First-principles data

Formula	System	Functional	Remark	Quadrupole coupling C_Q of ¹⁷O [MHz]	Field-gradient asymmetry η
a-InGaZnO4 at a low density of 4.75 g/cm³	O atom (bonded to 1 In, 1 Ga and 1 Zn; 2.93 Å from the defect) at an O vacancy holding one H (charge -1; as H on metal; the missing O was bonded to 2 In, 1 Ga and 1 Zn; nearest metals Zn at 2.1 Å, Ga at 2.2 Å, In at 2.6 Å, Ga at 3.2 Å and In at 3.2 Å)	DFT-r2SCAN	such values missed their lab check; a learned potential made the glass; it may ionize in a larger cell; metals trap two of the electrons, and in HSE06 such forms are almost never as stable as charge +1; includes a lasting rearrangement of the glass	4.23	0.77